Calculated properties

elementary step N₂H₄* → NH₂NH* + H* on O-covered Mo(110) with 8.0 preadsorbed O atoms per nm², 1.12 nm² cell; rev-vdW-DF2 (remark: the barrier may be too high, as the path starts above the reactants' lowest state); N–H distance in the transition state, breaking bond: 1.33 Å; absolute value of the transition-state imaginary frequency, frozen slab: 1237 cm^-1; q_Bader(ads) at the TS: -0.11 e; ZPE difference between transition state and initial state: -0.16 eV
hydrogen transfer from adsorbed Ta(NH₃)Br₅ to the N-terminated ε-TaN(101̄1) surface to form adsorbed Ta(NH₂)Br₅; rev-vdW-DF2; N–H distance in the transition state, breaking bond: 1.34 Å; absolute value of the transition-state imaginary frequency, frozen slab: 1092 cm^-1; q_Bader(ads) at the TS: -0.41 e; ZPE difference between transition state and initial state: -0.18 eV
NH₂ + O → NH + OH reaction with all species adsorbed on Ru(0001); rev-vdW-DF2; N–H distance in the transition state, breaking bond: 1.37 Å; forming H-O bond distance at the TS: 1.23 Å; absolute value of the transition-state imaginary frequency, frozen slab: 1532 cm^-1; q_Bader(ads) at the TS: -1.18 e; ZPE difference between transition state and initial state: -0.18 eV
reaction Ti(CH3CH(CH3)O)2(NH)* → Ti(CH3CH(CH3)OH)(CH3CH(CH3)O)N* on N/Ti-terminated TiN(100); rev-vdW-DF2; N–H distance in the transition state, breaking bond: 1.56 Å; forming O-H bond distance at the TS: 1.11 Å; absolute value of the transition-state imaginary frequency, frozen slab: 542 cm^-1; q_Bader(ads) at the TS: -0.40 e; ZPE difference between transition state and initial state: -0.05 eV
reaction Hf(N(CH3)2)2(NH)* → Hf(N(CH3)2)2N* + H* on Hf/N-terminated HfN(100); rev-vdW-DF2; N–H distance in the transition state, breaking bond: 1.52 Å; absolute value of the transition-state imaginary frequency, frozen slab: 1335 cm^-1; q_Bader(ads) at the TS: -1.01 e; ZPE difference between transition state and initial state: -0.12 eV
reaction Mo((CH3)3CNH)N* → Mo((CH3)3CN)N* + H* on Mo/N-terminated β-Mo2N(001); rev-vdW-DF2; N–H distance in the transition state, breaking bond: 1.45 Å; absolute value of the transition-state imaginary frequency, frozen slab: 1269 cm^-1; q_Bader(ads) at the TS: -0.99 e; ZPE difference between transition state and initial state: -0.18 eV
dissociation of NH₃* into NH₂* and H* on the Si-terminated HfSi(210) surface (lattice parameters b < c < a); rev-vdW-DF2; N–H distance in the transition state, breaking bond: 1.52 Å; absolute value of the transition-state imaginary frequency, frozen slab: 1225 cm^-1; q_Bader(ads) at the TS: -0.52 e; ZPE difference between transition state and initial state: -0.21 eV
the reaction NH3* → NH2* + H* on Ni(111); rev-vdW-DF2; N–H distance in the transition state, breaking bond: 1.50 Å; absolute value of the transition-state imaginary frequency, frozen slab: 1076 cm^-1; q_Bader(ads) at the TS: -0.13 e; ZPE difference between transition state and initial state: -0.18 eV
HN(CH₃)₂(ads) → N(CH₃)₂(ads) + H(ads) on RhAl(110) with mixed Al/Rh termination; rev-vdW-DF2; N–H distance in the transition state, breaking bond: 1.67 Å; absolute value of the transition-state imaginary frequency, frozen slab: 480 cm^-1; q_Bader(ads) at the TS: -0.52 e; ZPE difference between transition state and initial state: -0.26 eV
CH₂NH* dissociation to CH₂N* + H* over the Ru/Si-terminated CsCl-type RuSi(110) slab; rev-vdW-DF2; N–H distance in the transition state, breaking bond: 1.38 Å; absolute value of the transition-state imaginary frequency, frozen slab: 1133 cm^-1; q_Bader(ads) at the TS: -0.86 e; ZPE difference between transition state and initial state: -0.17 eV
CHNH(ads) → HCN(ads) + H(ads) on CoSi(100) with mixed Co/Si termination; rev-vdW-DF2; N–H distance in the transition state, breaking bond: 1.55 Å; absolute value of the transition-state imaginary frequency, frozen slab: 919 cm^-1; q_Bader(ads) at the TS: -1.61 e; ZPE difference between transition state and initial state: -0.17 eV
the reaction NH3* + Cl* → NH2* + HCl* on Al-terminated Al3Ti(110); rev-vdW-DF2; N–H distance in the transition state, breaking bond: 1.73 Å; forming H-Cl bond distance at the TS: 1.38 Å; absolute value of the transition-state imaginary frequency, frozen slab: 278 cm^-1; q_Bader(ads) at the TS: -0.87 e; ZPE difference between transition state and initial state: -0.15 eV
NiSi(010) surface step NH₂(ad) → NH(ad) + H(ad) (Ni/Si-terminated, cell edges b < a < c); rev-vdW-DF2; N–H distance in the transition state, breaking bond: 1.54 Å; absolute value of the transition-state imaginary frequency, frozen slab: 1139 cm^-1; q_Bader(ads) at the TS: -1.20 e; ZPE difference between transition state and initial state: -0.23 eV
elementary step NH₃* + O* ⟶ NH₂* + OH* on O-precovered Rh(111) at 9.9 O per nm², 1.01 nm² cell; rev-vdW-DF2 (remark: the layer rearranges into a higher form than its reference, and a lower one may exist; the search may have missed a lower arrangement of the layer); N–H distance in the transition state, breaking bond: 2.04 Å; forming H-O bond distance at the TS: 0.99 Å; absolute value of the transition-state imaginary frequency, frozen slab: 204 cm^-1; q_Bader(ads) at the TS: -0.57 e; ZPE difference between transition state and initial state: -0.11 eV
reaction dmap* + N2H4* → Hdmap* + NH2NH* on Cu(111), Hdmap: 1-dimethylamino-2-propanol, dmap: 1-dimethylamino-2-propoxide; rev-vdW-DF2; N–H distance in the transition state, breaking bond: 1.32 Å; forming O-H bond distance at the TS: 1.18 Å; absolute value of the transition-state imaginary frequency, frozen slab: 625 cm^-1; q_Bader(ads) at the TS: -0.47 e; ZPE difference between transition state and initial state: -0.16 eV
the reaction NH2* + O* → NH* + OH* on Ir(111); rev-vdW-DF2; N–H distance in the transition state, breaking bond: 1.34 Å; forming H-O bond distance at the TS: 1.20 Å; absolute value of the transition-state imaginary frequency, frozen slab: 1316 cm^-1; q_Bader(ads) at the TS: -0.93 e; ZPE difference between transition state and initial state: -0.15 eV
the reaction CHNH2* → CHNH* + H* on Al-terminated γ-TiAl(110); rev-vdW-DF2; N–H distance in the transition state, breaking bond: 1.17 Å; absolute value of the transition-state imaginary frequency, frozen slab: 302 cm^-1; q_Bader(ads) at the TS: -1.60 e; ZPE difference between transition state and initial state: -0.11 eV
the reaction CH3NH2* → CH3NH* + H* on Al/Ni-terminated NiAl(110); rev-vdW-DF2; N–H distance in the transition state, breaking bond: 1.69 Å; absolute value of the transition-state imaginary frequency, frozen slab: 533 cm^-1; q_Bader(ads) at the TS: -0.63 e; ZPE difference between transition state and initial state: -0.25 eV
CH₃N(CH)NH* → CH₃N(CH)N* + H* on Pt(111); rev-vdW-DF2; N–H distance in the transition state, breaking bond: 1.44 Å; absolute value of the transition-state imaginary frequency, frozen slab: 1078 cm^-1; q_Bader(ads) at the TS: -0.03 e; ZPE difference between transition state and initial state: -0.23 eV
NH₂* → NH* + H* on the Al-terminated RuAl(100) surface; rev-vdW-DF2; N–H distance in the transition state, breaking bond: 1.50 Å; absolute value of the transition-state imaginary frequency, frozen slab: 1281 cm^-1; q_Bader(ads) at the TS: -1.40 e; ZPE difference between transition state and initial state: -0.22 eV